Simulation summary

pristine anatase TiO2(101), ordered monolayer of the alcohol C10H5F17O (R-OH → RO* + H*, R = 1H,1H,2H,2H-perfluorodecyl, H* on a surface anion), surface density 2.58 molecules per nm², 1 in each cell
functional: r²SCAN+rVV10 on rev-vdW-DF2 geometries
remark: this kind of calculation missed its lab check; such changes were mostly too negative; protons moved, so the layer isn't quite the equation's product
change in work function on coating (the step in the vacuum level, with no band bending): -0.94 eV

Ge(100)-(2×1):H with one H per dimer Ge, ordered monolayer of the alkene C13H24 (Ge-H* + R-CH=CH2 → Ge-CH2CH2R*, R = undec-10-enyl), surface density 3.13 molecules per nm², 1 in each cell
functional: r²SCAN+rVV10 on rev-vdW-DF2 geometries
remark: this kind of calculation missed its lab check; such changes were mostly too negative
change in work function on coating (the step in the vacuum level, with no band bending): -0.51 eV

adsorbate-free Re(0001) surface, ordered monolayer of the amine C18H39N (R-NH2 → RNH2*, R = octadecyl), surface density 5.08 molecules per nm², 1 in each cell
functional: r²SCAN+rVV10 on rev-vdW-DF2 geometries
remark: this kind of calculation missed its lab check; such changes were mostly too negative
change in work function on coating: -3.22 eV

bare RuAl(110), ordered monolayer of the amine C18H39N (R-NH2 → RNH2*, R = octadecyl), 3.19 molecules per nm², 2 per cell
functional: BEEF-vdW on rev-vdW-DF2 geometries
remark: this kind of calculation missed its lab check; r2SCAN+rVV10's magnetism here may be an artefact; such changes were mostly too negative
change in work function on coating: -2.27 eV

clean AlN(10-10), ordered monolayer of the phosphonic acid C18H39O3P (R-PO(OH)2 → RPO3H* + H*, R = octadecyl, H* on a surface anion), surface density 3.24 molecules per nm², 1 in each cell
functional: optB88-vdW on rev-vdW-DF2 geometries
remark: this kind of calculation missed its lab check; such changes were mostly too negative; protons moved, so the layer isn't quite the equation's product
change in work function on coating (the step in the vacuum level, with no band bending): 0.71 eV

adsorbate-free Au(111) surface, ordered monolayer of the amine C12H27N (R-NH2 → RNH2*, R = dodecyl), surface density 5.49 molecules per nm², 2 in each cell
functional: optB88-vdW on rev-vdW-DF2 geometries
remark: this kind of calculation missed its lab check; such changes were mostly too negative; noisy by about 0.05 eV; without the herringbone reconstruction; not every molecule is bonded to the surface
change in work function on coating: -2.12 eV

bare TiC(100), ordered monolayer of the carboxylic acid C13H26O2 (R-COOH → RCOO* + ½ H2, R = dodecyl), 5.36 molecules per nm², 1 per cell
functional: r²SCAN+rVV10 on rev-vdW-DF2 geometries
remark: this kind of calculation missed its lab check; such changes were mostly too negative
change in work function on coating: -0.34 eV

adsorbate-free Pd(111) surface, ordered monolayer of the thiol C4H10S (R-SH → RS* + ½ H2, R = butyl), surface density 5.09 molecules per nm², 1 in each cell
functional: r²SCAN+rVV10 on rev-vdW-DF2 geometries
remark: this kind of calculation missed its lab check; r2SCAN+rVV10's magnetism here may be an artefact; such changes were mostly too negative
change in work function on coating: -1.67 eV

adsorbate-free Al(111) surface, ordered monolayer of the alcohol C18H38O (R-OH → RO* + ½ H2, R = octadecyl), surface density 3.63 molecules per nm², 1 in each cell
functional: optB88-vdW on rev-vdW-DF2 geometries
remark: this kind of calculation missed its lab check; such changes were mostly too negative; noisy by about 0.05 eV; a thicker slab binds a little more weakly
change in work function on coating: -1.43 eV

clean MgO(100), ordered monolayer of the alcohol C18H38O (R-OH → RO* + H*, R = octadecyl, H* on a surface anion), surface density 4.55 molecules per nm², 2 in each cell
functional: rev-vdW-DF2
remark: this kind of calculation missed its lab check; such changes were mostly too negative; protons moved, so the layer isn't quite the equation's product
change in work function on coating (the step in the vacuum level, with no band bending): 0.01 eV

bare hexagonal La2O3(0001), ordered monolayer of the sulfonic acid C6H6O3S (R-SO3H → RSO3* + H*, R = phenyl, H* on a surface anion), surface density 2.99 molecules per nm², 2 in each cell
functional: BEEF-vdW on rev-vdW-DF2 geometries
remark: this kind of calculation missed its lab check; such changes were mostly too negative; includes a rearrangement of the surface
change in work function on coating (the step in the vacuum level, with no band bending): -1.58 eV

bare Nb(110), ordered monolayer of the carboxylic acid C5H10O2 (R-COOH → RCOO* + ½ H2, R = butyl), 4.34 molecules per nm², 1 per cell
functional: optB88-vdW on rev-vdW-DF2 geometries
remark: this kind of calculation missed its lab check; such changes were mostly too negative; noisy by about 0.05 eV; a carboxylate has bent over, and binds through its carbon too
change in work function on coating: -1.16 eV

adsorbate-free Ir(111) surface, ordered monolayer of the phosphonic acid C2H7O3P (R-PO(OH)2 → RPO3H* + ½ H2, R = ethyl), surface density 4.49 molecules per nm², 2 in each cell
functional: r²SCAN+rVV10 on rev-vdW-DF2 geometries
remark: this kind of calculation missed its lab check; such changes were mostly too negative
change in work function on coating: -2.40 eV

bare ZnO(10-10) in the wurtzite structure, ordered monolayer of the thiol C7H8S (R-SH → RS* + H*, R = benzyl, H* on a surface anion), surface density 3.98 molecules per nm², 2 in each cell
functional: optB88-vdW on rev-vdW-DF2 geometries
remark: this kind of calculation missed its lab check; such changes were mostly too negative
change in work function on coating (the step in the vacuum level, with no band bending): -0.63 eV

bare NiAl(110), ordered monolayer of the amine C10H6F17N (R-NH2 → RNH2*, R = 1H,1H,2H,2H-perfluorodecyl), 2.47 molecules per nm², 2 per cell
functional: rev-vdW-DF2
remark: this kind of calculation missed its lab check; such changes were mostly too negative
change in work function on coating: -1.14 eV

clean ZrN(100), ordered monolayer of the carboxylic acid C7H6O2 (R-COOH → RCOO* + ½ H2, R = phenyl), surface density 3.82 molecules per nm², 2 in each cell
functional: optB88-vdW on rev-vdW-DF2 geometries
remark: this kind of calculation missed its lab check; such changes were mostly too negative; noisy by about 0.05 eV
change in work function on coating: -0.01 eV

adsorbate-free β-phase Ga2O3(010), ordered monolayer of the sulfonic acid C18H38O3S (R-SO3H → RSO3* + H*, R = octadecyl, H* on a surface anion), surface density 4.37 molecules per nm², 3 in each cell
functional: r²SCAN+rVV10 on rev-vdW-DF2 geometries
remark: this kind of calculation missed its lab check; such changes were mostly too negative
change in work function on coating (the step in the vacuum level, with no band bending): -1.17 eV

adsorbate-free Ni(111) surface, ordered monolayer of the phosphonic acid C12H24F3O3P (R-PO(OH)2 → RPO3H* + ½ H2, R = 12,12,12-trifluorododecyl), surface density 4.81 molecules per nm², 1 in each cell
functional: r²SCAN+rVV10 on rev-vdW-DF2 geometries
remark: this kind of calculation missed its lab check; such changes were mostly too negative
change in work function on coating: 0.81 eV

clean rutile SnO2(110), ordered monolayer of the alcohol C12H26O (R-OH → RO* + H*, R = dodecyl, H* on a surface anion), surface density 3.11 molecules per nm², 2 in each cell
functional: optB88-vdW on rev-vdW-DF2 geometries
remark: this kind of calculation missed its lab check; sensitive to the slab's thickness; such changes were mostly too negative
change in work function on coating (the step in the vacuum level, with no band bending): -1.19 eV

bare Ti(0001), ordered monolayer of the phosphonic acid C8H19O3P (R-PO(OH)2 → RPO3H* + ½ H2, R = octyl), 3.85 molecules per nm², 2 per cell
functional: optB88-vdW on rev-vdW-DF2 geometries
remark: this kind of calculation missed its lab check; r2SCAN+rVV10's magnetism here may be an artefact; such changes were mostly too negative; noisy by about 0.05 eV; a packing with broken molecules is lower, so the layer may not last; without spin, though the layer may be magnetic
change in work function on coating: -2.05 eV

clean (001) surface of monoclinic ZrO2, ordered monolayer of the thiol C8H18S (R-SH → RS* + H*, R = octyl, H* on a surface anion), surface density 3.73 molecules per nm², 1 in each cell
functional: BEEF-vdW on rev-vdW-DF2 geometries
remark: this kind of calculation missed its lab check; such changes were mostly too negative; the surface may rebuild to a lower form
change in work function on coating (the step in the vacuum level, with no band bending): -0.98 eV

adsorbate-free Ag(111) surface, ordered monolayer of the alcohol C12H26O (R-OH → RO* + ½ H2, R = dodecyl), surface density 5.56 molecules per nm², 2 in each cell
functional: BEEF-vdW on rev-vdW-DF2 geometries
remark: this kind of calculation missed its lab check; such changes were mostly too negative
change in work function on coating: -0.52 eV

bare rutile GeO2(110), ordered monolayer of the phosphonic acid C4H11O3P (R-PO(OH)2 → RPO3H* + H*, R = butyl, H* on a surface anion), 2.8 molecules per nm², 1 per cell
functional: rev-vdW-DF2
remark: this kind of calculation missed its lab check; sensitive to the slab's thickness; such changes were mostly too negative
change in work function on coating (the step in the vacuum level, with no band bending): -2.36 eV

clean GaN(10-10), ordered monolayer of the phosphonic acid C11H25O4P (R-PO(OH)2 → RPO3H* + H*, R = 11-hydroxyundecyl, H* on a surface anion), surface density 4.06 molecules per nm², 2 in each cell
functional: r²SCAN+rVV10 on rev-vdW-DF2 geometries
remark: this kind of calculation missed its lab check; such changes were mostly too negative; protons moved, so the layer isn't quite the equation's product
change in work function on coating (the step in the vacuum level, with no band bending): 1.52 eV